Calculated properties

compound, case, method, remark, result
"free-standing Hf0.5Zr0.5O2 slab (parent phase: tetragonal P42/nmc, orientation: (112), cation layers: 8)", "Miller indices referred to a 3.6 × 3.6 × 5.2 Å cell, alternating Hf and Zr planes, 3 HF adsorbed per 37 Å² cell on each surface", r2SCAN on r2SCAN+rVV10 geometries, not checked against measurements, E_rel of the parent crystal (reference: bulk monoclinic P21/c) 114.1 meV per cation
a free-standing (111) film of 3 cation layers cut from polar orthorhombic (Pca21) HfO2, "polar axis c, bare", PBEsol on r2SCAN+rVV10 geometries, not checked against measurements, E_rel of the parent crystal (reference: bulk monoclinic P21/c) 60.0 meV per cation; E_vac(P+ face) − E_vac(P− face) -1.08 eV
"c-ZrO2 (111) slab in vacuum (Fm-3m, 5 cation layers)", "clean surface, symmetry-constrained", PBEsol on r2SCAN+rVV10 geometries, not checked against measurements, E_rel of the parent crystal (reference: bulk monoclinic P21/c) 143.3 meV per cation